Simulation summary

We ran r2SCAN on a Zn atom (neighbours O at 1.93, 1.95, 2.01 and 2.03 Å; nearest metal Zn at 2.81 Å; 2.49 Å from the defect) at an O vacancy (charge +1; the missing O was bonded to 2 In and 1 Ga; nearest metals In at 1.6 Å, Ga at 1.9 Å, Zn at 2.5 Å, In at 2.8 Å and Ga at 3.0 Å) in low-density amorphous structure of InGaZnO4 at 4.75 grams per cubic centimetre (remark: not checked against measurements; a learned potential made the glass; the isotropic part lacks core polarization; this form is never the stable one in HSE06) and found that its isotropic HFCC of ⁶⁷Zn is -14.1 MHz, its smallest-magnitude principal value of the ⁶⁷Zn hyperfine tensor is -11.6 MHz, its ⁶⁷Zn hyperfine tensor eigenvalue of second-largest magnitude is -14.0 MHz and its largest-magnitude ⁶⁷Zn A-tensor principal component is -16.7 MHz.

When an In atom (neighbours O at 2.11, 2.13, 2.14, 2.22 and 2.27 Å; H at 1.98 Å; nearest metal Zn at 3.15 Å; 1.98 Å from the defect) at interstitial H (charge 0; as H on metal; nearest metals Zn at 1.7 Å, In at 2.0 Å, Zn at 2.7 Å, In at 2.8 Å and Zn at 3.2 Å) in amorphous In-Ga-Zn oxide (In:Ga:Zn = 1:1:4) is calculated with r2SCAN (remark: a learned potential made the glass; the structure isn't a minimum in HSE06; this form is never the stable one in HSE06), the atomic s spin population ρs in the PAW sphere is -0.008 electrons, the p component of the local spin magnetization in the PAW sphere is -0.002 electrons and the atomic d spin population ρd within the PAW radius is 0.013 electrons.

We ran r2SCAN+rVV10 on 3-hexyne adsorbed on bare Mo(110) (coverage 0.89 per nm², intact) and found that its total Bader charge summed over the adsorbate atoms, net of nuclear charge is -1.14 e and its change in work function on adsorption (ΔΦ) is -0.81 eV.

When the gas-phase dissociation AlMeBr2⁻ → AlMeBr + Br⁻ is calculated with ωB97M-V//ωB97X-D3(BJ) (remark: not checked against measurements), the ΔE of dissociation at 0 K is 2.01 eV.

When an O atom (bonded to 3 Ga; 2.46 Å from the defect) at an O vacancy (charge +2; the missing O was bonded to 3 Ga; nearest metals Ga at 2.1 Å, Ga at 2.1 Å, Ga at 2.3 Å, Ga at 2.7 Å and Ga at 3.1 Å) in glassy Ga2O3 is calculated with r2SCAN (remark: not checked against measurements; a learned potential made the glass; without the cell's charged background, about 0.2 eV higher per unit of positive charge; with the core hole its sign may differ), the initial-state oxygen 1s core-electron binding energy minus its mean value in the film without defects is 0.68 eV and the initial-state oxygen 1s core-electron binding energy minus that of the same atom without the defect is 0.65 eV.

We ran r2SCAN+rVV10 on In/h-BN (one In atom, pristine unsupported monolayer) (where it lands) (remark: this method missed its lab check) and found that its normal distance to the central plane of the 2D layer is 3.00 Å.

We ran LC-ωPBE-D3(BJ)/SMD//B3LYP-D4 on the reaction of H2O with SiF(OH)(SiH3)2 in water to give SiF(OH)2(SiH3) and SiH4 (undissociated molecules at 1 mol/L in pure water, no explicit solvent) (remark: checked against only a few measurements) and found that its Gibbs free energy of reaction at 25 °C is -115.6 kJ/mol.

We ran RPBE//rev-vdW-DF2 on the reaction Al(C2H5)3(g) + Ni(CO)4(g) → NiAl(s) + 3 C2H4(g) + 4 CO(g) + 3/2 H2(g) (remark: this method missed its lab check, putting depositions too far uphill) and found that its reaction energy (electronic) is 3.70 eV, its Gibbs free energy of reaction at 200 °C and 1 bar partial pressure of each gas is -0.99 eV, its Gibbs free energy of reaction at 300 °C and 1 bar partial pressure of each gas is -1.84 eV and its Gibbs free energy of reaction at 400 °C and 1 bar partial pressure of each gas is -2.68 eV.

When interstitial W diffusion in diamond cubic silicon (path: the lowest for long-range travel, charge 0) is calculated with PBEsol (remark: a change of spin could lower the barrier), the migration barrier is 2.49 eV.

We ran HSE06 on r2SCAN geometries on an O atom (bonded to 2 In and 1 Zn; 3.16 Å from the defect) at an O vacancy (charge 0; the missing O was bonded to 4 In; nearest metals In at 1.7 Å, In at 1.9 Å, In at 2.4 Å, In at 2.7 Å and In at 3.6 Å) in amorphous indium gallium zinc oxide with an atomic ratio of In:Ga:Zn = 2:1:1 (remark: such values missed their lab check; a learned potential made the glass) and found that its ¹⁷O NMR quadrupolar coupling parameter C_Q is 5.35 MHz.

When the reaction O-H* + AlEt3 → O-AlEt2* + C2H6 (first ligand exchange) on hydroxylated monoclinic HfO2(-111), with 2.3 terminal OH and 2.3 bridging OH per nm² (1.31 nm² cell) is calculated with transition-state theory on rev-vdW-DF2//r2SCAN+rVV10 (remark: r2SCAN+rVV10 missed its lab check on barriers; other bonds change too), the log10[k(100 °C)/s⁻¹], starting from the adsorbed state is 8.3, the log10[k(200 °C)/s⁻¹], starting from the adsorbed state is 9.2, the log10[k(300 °C)/s⁻¹], starting from the adsorbed state is 9.8 and the log10[k(400 °C)/s⁻¹], starting from the adsorbed state is 10.2.

We ran transition-state theory on r2SCAN-D4//ωB97M-V on the gas-phase reaction Zr(OiPr)4 → ZrH(OiPr)3 + Me2CO (remark: not checked against measurements; the saddle lies below the separated products) and found that its log10 of the HPL rate constant k∞ in s⁻¹ at 200 °C is -7.5, its log10 of the HPL rate constant k∞ in s⁻¹ at 300 °C is -4.0 and its log10 of the HPL rate constant k∞ in s⁻¹ at 400 °C is -1.5.

We ran r2SCAN + T-matrix and Boltzmann transport on a vacancy on N's site in wurtzite indium(III) nitride in P63mc, hexagonal (charge +3, no free-carrier scattering, 1e20 defects/cm³) (remark: this method missed its lab check on dopants that give free carriers; the defect's scattering is probably a little low; a lower structure may have been missed; this charge state may not be the stable one) and found that its 300 K lattice thermal conductivity k⊥c is 38.7 W/(m K) and its κL ∥ c at room temperature is 41.7 W/(m K).

We ran r2SCAN + spin-orbit coupling on Zr5InPb3 in P63/mcm, hexagonal (r2SCAN structure) and found that its Sharvin conductance per unit area through the (0001) plane is 0.382 ×10¹⁵ S/m², its Sharvin conductance per unit area through the (10-10) plane is 0.207 ×10¹⁵ S/m², its Sharvin conductance per unit area through the (11-20) plane is 0.209 ×10¹⁵ S/m² and its Sharvin conductance per unit area through the (10-11) plane is 0.342 ×10¹⁵ S/m².

We ran transition-state theory on RPBE//r2SCAN+rVV10 on the etch step (*Ge)2(*GeCl)GeCl + HCl(g) → (*Ge)(*GeCl)GeCl2 + *GeH (HCl breaking the Ge-Ge back bond) on Ge(100)-(2×1) passivated with one Cl per dimer atom (two per dimer) (1.28 nm² cell) (remark: r2SCAN+rVV10 missed its lab check on barriers) and found that its log10 of the rate in s⁻¹ at which a free site reacts over the barrier with the gas at 1 Torr, 25 °C is -33.0, its log10 of the rate in s⁻¹ at which a free site reacts over the barrier with the gas at 1 Torr, 250 °C is -17.7 and its log10 of the rate in s⁻¹ at which a free site reacts over the barrier with the gas at 1 Torr, 600 °C is -9.3.

We ran r2SCAN molecular dynamics on the recoil ejection of H from the surface of initially adsorbate-free Cu(111) slab with H added at an areal density of 4.6 nm⁻² (kick along the outward normal to the H atom, which has 3 H-Cu bonds to the surface and is outermost, 0.66 nm² cell at 0 K, one trajectory after a recoil of 2.782 eV) and found that its E⊥(H) at t = 2.41 fs is 2.25 eV, its E⊥(H) at t = 5.31 fs is 1.25 eV, its E⊥(H) at t = 9.61 fs is 0.47 eV and its E⊥(H) at t = 15.12 fs is 0.23 eV.

We ran rev-vdW-DF2//r2SCAN+rVV10 on Co(CO)3(NO) adsorbed on hydroxylated α-Al2O3(0001), with 15.3 bridging OH per nm² (coverage 0.73 per nm², intact) (remark: not checked against measurements) and found that its ΔE_ads (negative means binding) is -0.41 eV.

We ran r2SCAN+rVV10 on a shorted capacitor of wurtzite AlN (0001) between NbO2-ended SrNbO3(001) electrodes (8 cation planes thick, cubic perovskite SrNbO3 strained to fit the film, abrupt single-domain model, at the interface that the polarization points away from) (remark: not checked against measurements; the electrode is strained by up to 5.7%; an electrode reconstructed) and found that its areal density of N(film)–Nb(electrode) contacts is 9.3 per nm², its d_min(N_film–Nb_electrode) is 2.03 Å, its average N–Nb contact length (N in the film, Nb in the electrode) is 2.19 Å, its areal density of Al(film)–Nb(electrode) contacts is 16.0 per nm², its d_min(Al_film–Nb_electrode) is 2.75 Å and its average Al–Nb contact length (Al in the film, Nb in the electrode) is 3.13 Å.

We ran harmonic transition-state theory on RPBE//rev-vdW-DF2 on the reaction Cu(hfac)2* → Cu(hfac)* + hfac* on Al-terminated θ-CuAl2(001) precovered with 0.5 hfac per nm² (1.83 nm² cell, hfac: hexafluoroacetylacetonate) (remark: an adsorbed state may be short-lived; it may split as it lands; the surface itself rearranges; no saddle was found on the path; may be too fast, as any rise to the separated fragments isn't counted) and found that its log10(k1/s⁻¹), forward step, T = 200 °C is 13.0, its log10(k1/s⁻¹), forward step, T = 300 °C is 13.1 and its log10(k1/s⁻¹), forward step, T = 400 °C is 13.1.

We ran HSE06 on Mg substituting for Ge (Mg_{Ge}) in rutile germania in P42/mnm, tetragonal (with the pure elements as reservoirs) (remark: not checked against measurements) and found that its formation energy for EF in the middle of the band gap is 0.31 eV, its most stable charge state with the Fermi level at midgap is -2 e, its E_f(q = 0, EF = E_VBM) is 2.81 eV, its E_f(q = -1, EF = E_VBM) is 3.31 eV and its E_f(q = -2, EF = E_VBM) is 4.12 eV.

When a parallel bilayer of InSe in AbbA AbbA stacking (at -2% biaxial strain, sites lettered from the bottom, anions in capitals) is calculated with LDA (remark: not checked against measurements), the energy difference ΔE from the AbbA BccB stacking order is 71.39 meV per unit cell and the d_int (distance between the layers' facing atomic planes) is 3.685 Å.

We ran PBE0-D3(BJ)//ωB97X-D3(BJ) on the gas-phase reaction HN(CH3)2 + Si(NH2)(OSiH3)3 → NH3 + Si(OSiH3)3(N(CH3)2) (second reactant: a molecular model of an amino group on oxide; surface modeled: silicon oxynitride) (remark: not checked against measurements; part of the path wasn't followed, so the barrier may be higher) and found that its enthalpy of activation at 298 K (singlet pathway, from separated reactants) is 76.7 kJ/mol.

We ran r2SCAN+rVV10 on a Si atom (in SiH; bonded to H, and to 3 W of the surface) of reacted SiH4 (split into SiH3 (on W) and H (on W)) on bare W(110) (coverage 0.88 per nm²) (remark: other products may be lower) and found that its length of the Si–H bond is 1.48 Å, its length of the shortest bond from silicon to surface tungsten is 2.47 Å, its longest Si–W bond length to the surface is 2.68 Å and its height h above the top non-H atom of the adsorbate-free slab is 1.9 Å.

When an antiparallel bilayer of ZrSe2 on GaSe in AbbA CbA stacking (sites lettered from the bottom, anions in capitals, strained to a common lattice) is calculated with optB86b-vdW (remark: not checked against measurements; sensitive to the choice of valence shells), the E_rel (reference stacking: AbbA BaC) is -22.31 meV per unit cell and the d_int (distance between the layers' facing atomic planes) is 3.043 Å.